Simulation summary

1. the reaction Si3H8* → SiH3SiH2* + SiH3* on Si-terminated tetragonal MoSi2(112) precovered with 5.6 I per nm², 1.24 nm² cell: harmonic transition-state theory on rev-vdW-DF2 (remark: this method missed its lab check on clean surfaces' barriers; the barrier may be far too high, as the path may not begin at the reactant's lowest pose; the surface itself rearranges; the layer rearranges into a higher form than its reference, and a lower one may exist; the search may have missed a lower arrangement of the layer; only an estimate, as no saddle converged) log10 of the probability of reaction per impinging gas molecule at 300 °C, provided the layer does not block it -24.8
2. deprotonation of [Ge(C3H2O4)2(H2O)2] to [Ge(C3H2O4)2(OH)(H2O)]⁻ and H⁺ in aqueous solution, ligand, in any protonation state: malonate: PBE0-D3(BJ)/SMD//B3LYP-D4 with 12 explicit outer waters (remark: the same calculation in ωB97M-V/SMD missed its lab check; the method's mean absolute error on like measurements is 2.2 log units) ionisation constant pKa at 25 °C -0.3